Relaxed structures from a DFT study of interstitial Cu at the Al core of the 30° Shockley partial in AlAs (F-43m)

They can include metastable forms and reference structures, such as a clean host or a free molecule. Learned potentials proposed many of the starting structures, and made any amorphous part.

The defect in the dipole's cell (Al288As288Cu, charge +1), relaxed in r2SCAN:
577
Lattice="21.4726 -19.6914 0.9582 20.3661 19.6914 -0.876 0 0 16.0645" pbc="T T T"
As 12.512 9.415 -0.378
Al 14.851 10.221 -0.255
Al 28.763 10.245 -0.314
As 17.216 6.138 -0.206
As 24.182 6.133 -0.177
Al 19.54 6.95 -0.174
Al 26.489 6.954 -0.236
As 19.513 9.407 -0.187
As 26.462 9.408 -0.236
Al 21.832 10.223 -0.182
As 14.879 12.684 -0.231
Al 17.212 13.5 -0.155
Al 24.146 13.501 -0.177
Al 24.249 3.677 -0.122
As 21.834 12.682 -0.146
As 17.28 15.961 -0.067
As 24.17 15.959 -0.1
Al 15.239 0.416 0.038
Al 22.069 0.399 0.028
Al 19.611 16.802 -0.042
As 12.994 -0.46 0.126
Al 26.914 -2.863 0.224
Al 13.016 -2.922 0.28
As 29.341 -6.955 0.382
As 31.691 -3.604 0.37
Al 10.743 -6.304 0.465
Al 31.67 -6.093 0.474
As 10.779 -3.894 0.471
As 8.4 -7.007 0.594
Al 6.101 -2.896 0.712
Al 34.051 -2.861 0.813
As 6.149 -0.424 0.851
Al 3.91 0.446 0.958
As 41.279 -0.424 1.065
Al 38.979 0.4 1.131
As 34.252 -0.417 1.199
As 4.233 2.888 1.207
Al 6.595 3.688 1.272
Al 34.54 3.763 1.421
As 6.651 6.148 1.373
As 32.176 3.065 1.529
As 34.582 6.202 1.508
Al 8.998 6.933 1.554
Al 11.346 10.257 1.608
As 11.439 2.819 1.664
As 13.706 6.137 1.708
Al 29.939 7.024 1.656
As 29.935 9.465 1.677
As 9.597 -0.612 1.757
Al 13.763 3.678 1.783
Al 27.707 3.697 1.819
As 20.705 6.132 1.842
As 27.654 6.153 1.769
Al 16.038 6.95 1.789
Al 23.019 6.949 1.831
As 16.022 9.409 1.766
As 22.99 9.406 1.822
Al 18.35 10.224 1.819
Al 25.302 10.222 1.781
As 25.297 12.678 1.814
As 18.456 2.859 1.891
As 25.414 2.859 1.891
Al 20.773 3.676 1.902
As 18.366 12.684 1.856
Al 20.688 13.507 1.873
Al 23.059 16.804 1.936
As 23.258 -0.422 2.037
As 30.125 -0.415 1.97
Al 25.561 0.403 2.001
As 20.741 15.968 1.959
As 16.306 -0.415 2.101
Al 11.787 0.405 2.054
Al 18.61 0.408 2.053
As 18.746 -16.822 2.207
Al 21.071 -15.985 2.172
As 21.14 -13.526 2.246
Al 21.142 -6.148 2.25
As 21.083 -3.692 2.18
Al 16.44 -2.871 2.209
Al 23.4 -2.877 2.183
Al 32.277 0.672 2.182
Al 16.526 -12.682 2.296
Al 23.466 -12.706 2.255
As 16.53 -10.231 2.33
As 23.491 -10.245 2.282
Al 18.847 -9.419 2.284
Al 25.82 -9.43 2.325
As 18.824 -6.963 2.268
As 25.816 -6.968 2.297
As 14.141 -3.705 2.308
As 28.11 -3.683 2.273
Al 30.439 -2.844 2.319
Al 14.182 -6.163 2.35
Al 28.145 -6.148 2.367
Al 9.564 -3.013 2.397
As 30.494 -10.28 2.468
Al 11.893 -9.445 2.463
As 11.88 -6.999 2.497
As 32.841 -6.954 2.512
Al 7.237 -6.2 2.612
Al 35.188 -6.178 2.727
As 7.253 -3.751 2.669
Al 7.5 0.417 2.737
As 35.247 -3.716 2.81
Al 37.602 -2.905 2.909
As 2.842 -0.423 2.974
Al 0.551 0.417 3.033
As 37.82 -0.448 3.115
Al 35.509 0.324 3.218
As 7.817 2.827 3.265
As 35.663 2.828 3.432
Al 33.43 7.002 3.536
Cu 33.241 2.433 3.599
Al 10.187 3.591 3.606
As 10.18 6.074 3.591
As 12.512 9.412 3.641
Al 31.079 3.856 3.682
As 31.097 6.274 3.663
Al 12.51 6.936 3.694
Al 28.772 10.257 3.698
As 14.943 2.855 3.831
As 28.859 2.863 3.825
As 17.211 6.13 3.812
As 24.186 6.137 3.837
Al 19.536 6.946 3.844
Al 26.491 6.967 3.781
As 19.515 9.405 3.829
As 26.467 9.421 3.779
Al 14.848 10.224 3.763
Al 21.834 10.226 3.834
As 14.871 12.689 3.791
Al 24.162 13.511 3.839
As 21.945 2.856 3.918
Al 17.275 3.673 3.881
Al 24.248 3.68 3.892
As 21.846 12.687 3.869
Al 17.205 13.5 3.867
As 24.218 15.975 3.914
As 26.682 -0.426 4.046
Al 22.095 0.402 4.035
Al 28.969 0.393 3.973
As 17.262 15.961 3.962
Al 19.591 16.799 3.979
As 19.797 -0.421 4.054
Al 15.085 0.408 4.076
As 22.218 -16.812 4.171
Al 17.635 -15.964 4.232
Al 24.551 -15.981 4.18
As 17.609 -3.696 4.213
As 24.578 -3.698 4.214
Al 19.916 -2.875 4.18
Al 26.9 -2.875 4.248
As 12.747 -0.427 4.19
As 17.659 -13.514 4.299
As 24.624 -13.522 4.266
Al 19.987 -12.702 4.262
Al 26.959 -12.708 4.33
As 19.999 -10.243 4.29
As 26.994 -10.243 4.346
Al 22.323 -9.426 4.287
As 15.355 -6.973 4.342
As 22.308 -6.967 4.267
Al 17.664 -6.151 4.278
Al 24.633 -6.156 4.291
Al 12.958 -2.881 4.301
As 13.068 -10.251 4.44
Al 15.375 -9.425 4.351
As 29.344 -6.952 4.399
As 31.714 -3.61 4.388
Al 29.33 -9.43 4.452
Al 10.688 -6.143 4.488
Al 31.677 -6.101 4.49
As 10.645 -3.654 4.501
As 8.392 -6.985 4.608
Al 6.173 -2.895 4.722
Al 34.095 -2.91 4.837
As 6.436 -0.43 4.816
Al 4.095 0.414 4.943
Al 32.316 0.632 5.001
As 41.214 -0.426 5.094
Al 38.918 0.4 5.163
As 4.264 2.871 5.213
As 34.439 -0.505 5.278
Al 6.612 3.677 5.271
As 6.661 6.141 5.377
Al 34.572 3.783 5.533
As 34.589 6.217 5.531
Al 9.003 6.933 5.563
Al 11.346 10.257 5.625
As 11.395 2.789 5.705
As 32.245 3.019 5.742
As 13.693 6.118 5.729
Al 29.932 7.036 5.687
As 29.931 9.473 5.695
Al 13.739 3.653 5.809
Al 27.693 3.702 5.822
As 27.649 6.157 5.783
Al 16.03 6.939 5.805
Al 23.021 6.947 5.846
As 16.019 9.401 5.78
As 22.989 9.403 5.838
Al 18.348 10.219 5.835
Al 25.301 10.218 5.799
As 25.292 12.672 5.836
As 30.267 -0.371 5.944
As 18.462 2.859 5.904
As 25.403 2.86 5.906
Al 20.777 3.675 5.917
As 20.707 6.131 5.857
As 18.368 12.679 5.869
Al 20.69 13.506 5.884
Al 23.065 16.809 5.936
Al 18.624 0.407 6.037
Al 25.526 0.404 6.039
As 20.747 15.967 5.964
As 16.327 -0.422 6.053
As 23.233 -0.426 6.067
As 18.734 -16.824 6.225
Al 21.061 -15.985 6.184
As 21.079 -3.693 6.203
Al 16.441 -2.877 6.209
Al 23.395 -2.879 6.203
As 21.135 -13.525 6.263
Al 16.535 -12.677 6.332
Al 23.461 -12.699 6.272
As 23.491 -10.239 6.298
Al 18.848 -9.417 6.306
Al 25.821 -9.424 6.344
As 18.822 -6.962 6.29
As 25.822 -6.96 6.313
Al 14.186 -6.168 6.35
Al 21.14 -6.15 6.27
As 14.142 -3.713 6.285
As 28.127 -3.667 6.286
Al 30.459 -2.817 6.321
Al 11.657 0.391 6.273
As 16.532 -10.227 6.355
Al 11.892 -9.449 6.447
As 11.883 -7.004 6.442
Al 28.153 -6.137 6.384
As 30.495 -10.281 6.482
As 32.839 -6.955 6.534
Al 7.232 -6.212 6.641
Al 9.536 -3.009 6.634
As 7.231 -3.767 6.723
Al 35.185 -6.182 6.76
As 35.236 -3.723 6.87
Al 37.585 -2.894 6.94
As 2.871 -0.415 6.919
Al 0.573 0.418 7.001
Al 7.367 0.442 6.959
As 37.775 -0.431 7.175
As 9.54 -0.603 7.257
Al 35.477 0.409 7.315
As 7.778 2.861 7.303
As 35.672 2.872 7.483
Al 10.164 3.61 7.636
As 10.172 6.087 7.609
Al 33.428 7.021 7.563
Al 31.063 3.831 7.749
As 31.102 6.258 7.675
Al 12.507 6.939 7.71
As 12.513 9.414 7.657
Al 28.762 10.246 7.719
As 14.965 2.857 7.844
As 28.834 2.89 7.833
As 17.216 6.138 7.827
Al 26.488 6.954 7.804
As 19.513 9.406 7.846
As 26.461 9.408 7.798
Al 14.852 10.218 7.781
As 14.882 12.68 7.809
Al 29.035 0.441 7.925
As 21.942 2.854 7.938
Al 17.285 3.684 7.893
Al 24.249 3.677 7.914
As 24.181 6.133 7.856
Al 19.54 6.949 7.859
Al 21.832 10.223 7.85
As 21.835 12.681 7.886
Al 17.213 13.501 7.88
Al 24.147 13.501 7.855
As 24.171 15.959 7.932
As 26.737 -0.41 8.03
As 17.28 15.962 7.97
Al 19.612 16.802 7.991
As 19.761 -0.418 8.079
Al 15.24 0.416 8.07
Al 22.068 0.399 8.062
As 22.223 -16.812 8.175
Al 24.557 -15.984 8.182
As 17.592 -3.689 8.232
As 24.587 -3.69 8.227
Al 19.903 -2.872 8.197
As 12.995 -0.46 8.158
Al 17.612 -15.986 8.259
As 17.67 -13.525 8.321
As 24.627 -13.524 8.272
Al 19.987 -12.701 8.282
Al 26.964 -12.719 8.339
As 20.005 -10.242 8.308
Al 22.326 -9.424 8.305
As 22.313 -6.965 8.283
Al 17.653 -6.146 8.296
Al 24.637 -6.15 8.306
Al 13.016 -2.922 8.312
Al 26.91 -2.863 8.258
As 26.995 -10.251 8.36
Al 15.366 -9.416 8.371
As 15.339 -6.962 8.362
As 29.342 -6.955 8.416
As 31.694 -3.603 8.405
As 13.049 -10.22 8.458
Al 29.329 -9.433 8.467
Al 10.743 -6.304 8.497
Al 31.671 -6.092 8.507
As 10.779 -3.894 8.502
As 8.399 -7.006 8.625
Al 6.101 -2.896 8.743
Al 34.05 -2.833 8.861
As 6.15 -0.424 8.882
Al 3.911 0.446 8.989
As 41.283 -0.426 9.097
Al 38.985 0.406 9.163
As 4.233 2.889 9.238
As 34.209 -0.385 9.26
Al 6.594 3.688 9.304
As 6.652 6.148 9.405
Al 34.547 3.755 9.509
As 34.586 6.202 9.544
Al 8.998 6.934 9.586
Al 11.346 10.261 9.641
As 11.439 2.819 9.696
As 32.24 3.019 9.67
As 13.706 6.136 9.741
Al 29.938 7.034 9.702
As 29.932 9.473 9.712
As 9.597 -0.612 9.788
Al 13.763 3.678 9.816
As 27.656 6.149 9.803
Al 16.039 6.948 9.822
As 16.024 9.407 9.8
Al 25.302 10.223 9.814
As 25.297 12.678 9.846
As 18.456 2.859 9.923
As 25.411 2.858 9.927
Al 20.773 3.675 9.935
Al 27.706 3.689 9.869
As 20.705 6.131 9.875
Al 23.019 6.949 9.865
As 22.99 9.405 9.854
Al 18.351 10.223 9.852
As 18.368 12.684 9.889
Al 20.689 13.507 9.905
As 30.082 -0.433 9.956
Al 25.565 0.402 10.037
As 20.743 15.967 9.991
Al 23.061 16.804 9.968
As 16.308 -0.415 10.134
As 23.26 -0.423 10.07
Al 11.787 0.405 10.086
Al 18.612 0.407 10.087
As 18.761 -16.821 10.24
Al 21.076 -15.986 10.202
As 21.082 -3.692 10.212
Al 16.441 -2.871 10.242
Al 23.399 -2.877 10.216
As 21.143 -13.526 10.279
Al 16.529 -12.684 10.341
Al 23.467 -12.706 10.287
As 23.491 -10.246 10.314
Al 18.847 -9.418 10.318
As 18.824 -6.963 10.3
As 25.812 -6.971 10.329
Al 21.141 -6.148 10.282
As 14.141 -3.704 10.341
As 28.099 -3.692 10.305
Al 30.421 -2.839 10.34
Al 32.212 0.663 10.335
As 16.532 -10.231 10.364
Al 25.819 -9.432 10.358
Al 14.182 -6.161 10.383
Al 28.14 -6.152 10.399
Al 9.564 -3.012 10.429
As 30.495 -10.279 10.5
Al 11.892 -9.442 10.499
As 11.88 -6.996 10.529
As 32.841 -6.95 10.546
Al 7.236 -6.198 10.644
As 7.253 -3.749 10.7
Al 35.186 -6.169 10.76
As 35.245 -3.706 10.847
Al 7.5 0.418 10.769
Al 37.598 -2.892 10.941
As 2.845 -0.423 11.006
As 37.821 -0.435 11.145
Al 0.555 0.419 11.064
Al 35.522 0.369 11.243
As 7.816 2.827 11.298
As 35.666 2.854 11.471
Al 10.186 3.592 11.638
As 10.18 6.075 11.623
Al 33.429 7.005 11.57
Al 31.134 3.834 11.701
As 31.099 6.266 11.692
Al 12.51 6.938 11.726
As 12.512 9.414 11.673
Al 28.769 10.265 11.73
As 17.211 6.129 11.845
Al 26.492 6.965 11.814
As 26.467 9.421 11.812
Al 14.848 10.226 11.794
As 14.872 12.691 11.82
As 14.943 2.855 11.863
As 28.884 2.861 11.855
Al 17.275 3.672 11.914
Al 24.246 3.678 11.926
As 24.186 6.136 11.87
Al 19.536 6.946 11.876
As 19.515 9.405 11.861
Al 21.835 10.226 11.867
As 21.847 12.687 11.902
Al 17.205 13.504 11.897
Al 24.162 13.511 11.871
As 24.218 15.976 11.946
Al 28.991 0.383 12.002
As 21.944 2.855 11.952
As 17.263 15.965 11.991
Al 19.593 16.8 12.01
As 19.802 -0.42 12.088
As 26.692 -0.423 12.081
Al 15.085 0.409 12.108
Al 22.101 0.401 12.07
As 22.222 -16.811 12.203
Al 24.552 -15.981 12.212
As 17.611 -3.695 12.246
As 24.577 -3.698 12.246
Al 19.918 -2.874 12.213
As 12.747 -0.427 12.223
Al 17.602 -15.993 12.261
As 17.669 -13.529 12.331
As 24.626 -13.522 12.298
Al 19.985 -12.703 12.294
As 20.002 -10.243 12.323
Al 22.323 -9.426 12.319
As 22.308 -6.967 12.299
Al 17.665 -6.15 12.31
Al 24.632 -6.155 12.323
Al 12.958 -2.88 12.333
Al 26.898 -2.872 12.28
Al 26.96 -12.707 12.362
As 26.995 -10.242 12.379
Al 15.376 -9.423 12.384
As 15.356 -6.971 12.374
As 29.346 -6.949 12.431
As 31.708 -3.592 12.413
As 13.069 -10.247 12.472
Al 29.331 -9.427 12.484
Al 10.688 -6.141 12.521
Al 31.675 -6.085 12.52
As 10.645 -3.652 12.534
As 8.391 -6.979 12.64
Al 6.174 -2.895 12.755
As 6.436 -0.43 12.849
Al 34.087 -2.861 12.857
Al 32.283 0.661 12.923
Al 4.095 0.415 12.976
As 41.219 -0.426 13.124
Al 38.927 0.41 13.192
As 4.263 2.872 13.247
As 34.422 -0.449 13.283
Al 6.612 3.678 13.304
As 6.661 6.142 13.41
Al 34.57 3.764 13.496
As 34.595 6.208 13.558
Al 9.003 6.934 13.595
As 11.394 2.789 13.737
As 32.283 3.001 13.67
Al 29.933 7.045 13.702
As 29.93 9.481 13.723
Al 11.346 10.263 13.656
Al 13.739 3.653 13.841
Al 27.697 3.691 13.839
As 13.693 6.118 13.76
As 27.653 6.152 13.813
Al 16.029 6.94 13.837
As 16.019 9.402 13.811
Al 25.301 10.218 13.831
As 18.462 2.859 13.937
As 25.404 2.858 13.937
Al 20.777 3.675 13.95
As 20.707 6.131 13.89
Al 23.021 6.947 13.878
As 22.99 9.403 13.87
Al 18.348 10.219 13.866
As 18.368 12.68 13.899
As 25.292 12.672 13.868
Al 20.69 13.507 13.916
As 30.283 -0.365 14.001
As 20.747 15.968 13.996
Al 23.065 16.81 13.969
As 16.328 -0.422 14.086
As 23.245 -0.424 14.104
Al 18.625 0.407 14.069
Al 25.543 0.401 14.075
Al 21.065 -15.983 14.218
As 21.081 -3.692 14.236
Al 16.441 -2.876 14.241
Al 23.397 -2.878 14.236
As 18.746 -16.818 14.255
As 21.138 -13.523 14.295
Al 23.462 -12.698 14.304
As 23.492 -10.238 14.33
Al 18.848 -9.417 14.336
As 18.824 -6.961 14.322
As 25.821 -6.961 14.345
Al 21.141 -6.149 14.302
As 14.142 -3.711 14.317
As 28.125 -3.67 14.316
Al 30.452 -2.801 14.349
Al 11.657 0.391 14.305
Al 16.536 -12.68 14.351
As 16.534 -10.228 14.385
Al 25.821 -9.424 14.376
Al 14.186 -6.167 14.381
Al 28.152 -6.136 14.414
As 30.496 -10.279 14.514
Al 11.892 -9.447 14.477
As 11.883 -7.002 14.475
As 32.837 -6.949 14.562
Al 7.232 -6.211 14.675
Al 9.536 -3.008 14.667
Al 35.183 -6.172 14.782
As 7.23 -3.766 14.756
As 35.235 -3.71 14.879
Al 37.586 -2.89 14.967
As 2.87 -0.414 14.952
Al 0.572 0.419 15.033
Al 7.367 0.442 14.992
As 37.783 -0.429 15.2
As 9.54 -0.603 15.289
Al 35.49 0.42 15.309
As 7.778 2.861 15.335
As 35.668 2.88 15.484
Al 31.058 3.837 15.594
As 10.172 6.088 15.642
Al 33.43 7.019 15.577
Al 10.164 3.61 15.668
As 31.102 6.263 15.688
Al 12.506 6.94 15.742
As 14.965 2.858 15.876
As 28.84 2.89 15.857
Al 17.285 3.684 15.925
Al 29.061 0.442 15.964
As 21.943 2.854 15.97
As 19.761 -0.417 16.111
As 26.757 -0.408 16.078
As 22.222 -16.811 16.212
Al 24.557 -15.984 16.218
Al 19.903 -2.872 16.229
Al 17.609 -15.984 16.279
As 17.671 -13.523 16.347
As 24.627 -13.524 16.305
Al 19.987 -12.7 16.311
As 20.006 -10.241 16.339
Al 22.327 -9.423 16.336
As 22.315 -6.964 16.315
Al 17.654 -6.146 16.327
Al 24.639 -6.149 16.338
As 17.592 -3.689 16.264
As 24.591 -3.689 16.261
Al 26.964 -12.718 16.372
As 26.995 -10.251 16.393
Al 15.366 -9.416 16.398
As 15.34 -6.962 16.393
As 13.05 -10.222 16.488
Al 29.329 -9.433 16.499
